DFT results

stack of orthorhombic HfO2(100) on amorphous SiO2, interface-1
functional: HSE06
remark: one small model of the interface; this method missed its lab check
valence band offset (VBM of orthorhombic HfO2 less that of amorphous SiO2): 0.56 eV
conduction band offset (CBM of amorphous SiO2 less that of orthorhombic HfO2): 0.88 eV

Ge(001) substrate with an Al$_{2}$O$_{3}$ overlayer, interface 2, the lower (001) face of Ge against Al2O3
functional: TASK
remark: one small model of the interface; the same calculation in HSE06 missed its lab check
valence band offset of germanium with amorphous Al$_{2}$O$_{3}$, as VBM of germanium minus VBM of the amorphous Al$_{2}$O$_{3}$: 1.77 eV
conduction band edge offset between Ge and amorphous Al$_{2}$O$_{3}$ (positive when the Ge edge is lower): 3.62 eV

GaS/Ga$_{2}$S$_{3}$ heterobilayer with polar α-In$_{2}$Se$_{3}$-type Ga$_{2}$S$_{3}$, (1×1)/(1×1) heterostructure, polar layer lattice-matched by strain and polarized away from the GaS on its six-coordinate side
functional: r²SCAN+rVV10
remark: not checked against measurements
valence band discontinuity (E$_{v}$ of GaS minus E$_{v}$ of the polar layer): 0.711 eV
E$_{V}$ − E$_{vac}$ for GaS (E$_{vac}$ taken beneath the polar layer): -4.820 eV
conduction band offset of GaS relative to the polar layer: 1.213 eV
conduction band edge E$_{c}$ of GaS with respect to the vacuum level beneath the polar layer: -2.151 eV

Ge(111) substrate with a GeO$_{2}$ overlayer, interface-2
functional: HISS
remark: one small model of the interface; the same calculation in HSE06 missed its lab check
valence band offset of germanium with amorphous GeO$_{2}$, as VBM of germanium minus VBM of the amorphous GeO$_{2}$: 4.03 eV
conduction band edge offset between Ge and amorphous GeO$_{2}$ (positive when the Ge edge is lower): 1.32 eV

WSe$_{2}$/Ga$_{2}$Se$_{3}$ heterobilayer with polar α-In$_{2}$Se$_{3}$-type Ga$_{2}$Se$_{3}$, 2×2 WSe$_{2}$ on the tetrahedral side of a √3×√3 polar layer strained to match, 30° twist, P toward WSe$_{2}$
functional: HSE06 on r²SCAN+rVV10 geometries
remark: not checked against measurements
valence band discontinuity (E$_{v}$ of WSe$_{2}$ minus E$_{v}$ of the polar layer): -0.069 eV
E$_{V}$ − E$_{vac}$ for WSe$_{2}$ (E$_{vac}$ taken beneath the polar layer): -6.769 eV
conduction band offset of WSe$_{2}$ relative to the polar layer: 0.098 eV
conduction band edge E$_{c}$ of WSe$_{2}$ with respect to the vacuum level beneath the polar layer: -4.734 eV

stack of HfO2 on Ga-terminated GaAs(001), interface 1, the upper cation-terminated (001) face of GaAs against HfO2
functional: TASK
remark: one small model of the interface; the same calculation in HSE06 missed its lab check
valence band offset, E$_{VBM}$(GaAs) − E$_{VBM}$(a-HfO$_{2}$): 1.73 eV
conduction band minimum of amorphous HfO$_{2}$ relative to the GaAs conduction band minimum: 2.02 eV

Si(001) substrate with a SiO$_{2}$ interfacial layer (IL) under Hf$_{0.5}$Zr$_{0.5}$O$_{2}$, interface 4, the lower (001) face of Si against SiO2
functional: r2SCAN
remark: one small model of the interface; the same calculation in HSE06 missed its lab check
valence band offset of silicon with amorphous SiO$_{2}$, as VBM of silicon minus VBM of the amorphous SiO$_{2}$: 3.19 eV
conduction band edge offset between Si and amorphous SiO$_{2}$ (positive when the Si edge is lower): 2.42 eV

a stack of SiO2 on relaxed Si0.25Ge0.75(001), interface 2
functional: HISS
remark: one small model of the interface; the alloy is an ordered stand-in; the same calculation in HSE06 missed its lab check
valence band offset, E$_{VBM}$(Si$_{0.25}$Ge$_{0.75}$) − E$_{VBM}$(a-SiO$_{2}$): 4.92 eV
conduction band minimum of amorphous SiO$_{2}$ relative to the Si$_{0.25}$Ge$_{0.75}$ conduction band minimum: 2.51 eV

pseudomorphically strained Al$_{0.25}$Ga$_{0.75}$N layer on GaN(0001), GaN/Al$_{0.25}$Ga$_{0.75}$N interface no. 2, GaN (000$\bar{1}$) N-face
functional: HSE06
remark: the alloy is an ordered stand-in; this method missed its lab check
valence band offset (VBM of GaN less that of Al0.25Ga0.75N): 0.21 eV

stack of amorphous SiO2 on β-Ga2O3(001), interface-2
functional: HISS
remark: one small model of the interface; the same calculation in HSE06 missed its lab check
valence band offset (VBM of β-Ga2O3 less that of amorphous SiO2): -0.08 eV
conduction band offset (CBM of amorphous SiO2 less that of β-Ga2O3): 3.27 eV

monolayer MoS2 on a polar monolayer of α-In2Se3-type Ga2S3, 2×2 on √3×√3 cells, rotated by 30°, the polar layer strained to fit, the polar layer's dipole away from MoS2, which lies on its sixfold side
functional: r²SCAN+rVV10
remark: not checked against measurements
valence band discontinuity (E$_{v}$ of MoS$_{2}$ minus E$_{v}$ of the polar layer): 1.168 eV
E$_{V}$ − E$_{vac}$ for MoS$_{2}$ (E$_{vac}$ taken beneath the polar layer): -4.578 eV
conduction band offset of MoS$_{2}$ relative to the polar layer: 0.806 eV
conduction band edge E$_{c}$ of MoS$_{2}$ with respect to the vacuum level beneath the polar layer: -2.822 eV

stack of La-doped HfO2/SiO2 on Si(001), interface 2, the first interface of SiO2 with HfO2
functional: HSE06
remark: one small model of the interface; this method missed its lab check
valence band maximum of amorphous SiO$_{2}$ relative to that of amorphous HfO$_{2}$: -1.36 eV
ΔE$_{C}$ = E$_{C}$(a-HfO$_{2}$) − E$_{C}$(a-SiO$_{2}$): -0.56 eV

BN/Al$_{2}$Se$_{3}$ heterobilayer with polar α-In$_{2}$Se$_{3}$-type Al$_{2}$Se$_{3}$, √7×√7 on √3×√3 cells, rotated by 11°, the polar layer strained to fit, the polar layer's dipole away from BN, which lies on its sixfold side
functional: rev-vdW-DF2 with spin-orbit coupling
remark: not checked against measurements
valence band discontinuity (E$_{v}$ of BN minus E$_{v}$ of the polar layer): 0.567 eV
E$_{V}$ − E$_{vac}$ for BN (E$_{vac}$ taken beneath the polar layer): -4.487 eV

stack of Al2O3 on In0.5Ga0.5As(110), interface 2, the lower (110) face of In0.5Ga0.5As against Al2O3
functional: HSE06
remark: one small model of the interface; the alloy is an ordered stand-in; this method missed its lab check
valence band offset, E$_{VBM}$(In$_{0.5}$Ga$_{0.5}$As) − E$_{VBM}$(a-Al$_{2}$O$_{3}$): 3.27 eV
conduction band minimum of amorphous Al$_{2}$O$_{3}$ relative to the In$_{0.5}$Ga$_{0.5}$As conduction band minimum: 1.65 eV

a stack of SiO2 on relaxed Si0.5Ge0.5(001), interface 1
functional: HSE06
remark: one small model of the interface; the alloy is an ordered stand-in; this method missed its lab check
valence band offset, E$_{VBM}$(Si$_{0.5}$Ge$_{0.5}$) − E$_{VBM}$(a-SiO$_{2}$): 4.28 eV
conduction band minimum of amorphous SiO$_{2}$ relative to the Si$_{0.5}$Ge$_{0.5}$ conduction band minimum: 2.27 eV

stack of SiO2 on Si(110) (model 2), interface-1
functional: HISS
remark: one small model of the interface; the same calculation in HSE06 missed its lab check
valence band offset of silicon with amorphous SiO$_{2}$, as VBM of silicon minus VBM of the amorphous SiO$_{2}$: 4.13 eV
conduction band edge offset between Si and amorphous SiO$_{2}$ (positive when the Si edge is lower): 3.01 eV

monolayer BN on a polar monolayer of α-In2Se3-type In2Te3, √3×√3 on 1×1 cells, rotated by 30°, the polar layer strained to fit, the polar layer's dipole towards BN, which lies on its fourfold side
functional: rev-vdW-DF2 with spin-orbit coupling
remark: not checked against measurements
valence band discontinuity (E$_{v}$ of BN minus E$_{v}$ of the polar layer): -1.536 eV
E$_{V}$ − E$_{vac}$ for BN (E$_{vac}$ taken beneath the polar layer): -6.998 eV

stack of SiO2 on Si3N4, interface-1
functional: r2SCAN
remark: one small model of the interface; the same calculation in HSE06 missed its lab check
valence band maximum of amorphous Si$_{3}$N$_{4}$ relative to that of amorphous SiO$_{2}$: 2.19 eV
ΔE$_{C}$ = E$_{C}$(a-SiO$_{2}$) − E$_{C}$(a-Si$_{3}$N$_{4}$): 0.62 eV

a stack of amorphous Al2O3 on amorphous Si3N4, interface 1
functional: HISS
remark: one small model of the interface; the same calculation in HSE06 missed its lab check
valence band maximum of amorphous Si$_{3}$N$_{4}$ relative to that of amorphous Al$_{2}$O$_{3}$: 2.81 eV
ΔE$_{C}$ = E$_{C}$(a-Al$_{2}$O$_{3}$) − E$_{C}$(a-Si$_{3}$N$_{4}$): -1.58 eV

stack of SiO2 on the polar faces of 4H-SiC (model 4), interface 1, the Si face, (0001), of 4H-SiC against SiO2
functional: r2SCAN
remark: one small model of the interface; the same calculation in HSE06 missed its lab check
valence band offset (VBM of 4H-SiC less that of amorphous SiO2): 2.11 eV
conduction band offset (CBM of amorphous SiO2 less that of 4H-SiC): 1.65 eV

a-Y$_{2}$O$_{3}$/a-SiO$_{2}$ heterojunction, interface-2
functional: HISS
remark: one small model of the interface; the same calculation in HSE06 missed its lab check
valence band maximum of amorphous Y$_{2}$O$_{3}$ relative to that of amorphous SiO$_{2}$: 2.13 eV
ΔE$_{C}$ = E$_{C}$(a-SiO$_{2}$) − E$_{C}$(a-Y$_{2}$O$_{3}$): 0.53 eV

stack of HfO2/SiO2 on Si0.75Ge0.25(001) strained to Si, interface 1, the upper (001) face of Si0.75Ge0.25 against SiO2
functional: TASK
remark: one small model of the interface; the alloy is an ordered stand-in; the same calculation in HSE06 missed its lab check
valence band offset, E$_{VBM}$(Si$_{0.75}$Ge$_{0.25}$) − E$_{VBM}$(a-SiO$_{2}$): 3.99 eV
conduction band minimum of amorphous SiO$_{2}$ relative to the Si$_{0.75}$Ge$_{0.25}$ conduction band minimum: 3.67 eV

a-Al$_{2}$O$_{3}$/a-InGa$_{3}$Zn$_{2}$O$_{8}$ heterojunction, interface-2
functional: r2SCAN
remark: one small model of the interface; the same calculation in HSE06 missed its lab check
valence band maximum of amorphous InGa$_{3}$Zn$_{2}$O$_{8}$ relative to that of amorphous Al$_{2}$O$_{3}$: -0.34 eV
ΔE$_{C}$ = E$_{C}$(a-Al$_{2}$O$_{3}$) − E$_{C}$(a-InGa$_{3}$Zn$_{2}$O$_{8}$): 3.00 eV

stack of HfO2/SiO2 on Si0.5Ge0.5(001) strained to Si, interface 4, the lower (001) face of Si0.5Ge0.5 against SiO2
functional: HISS
remark: one small model of the interface; the alloy is an ordered stand-in; the same calculation in HSE06 missed its lab check
valence band offset, E$_{VBM}$(Si$_{0.5}$Ge$_{0.5}$) − E$_{VBM}$(a-SiO$_{2}$): 4.85 eV
conduction band minimum of amorphous SiO$_{2}$ relative to the Si$_{0.5}$Ge$_{0.5}$ conduction band minimum: 2.71 eV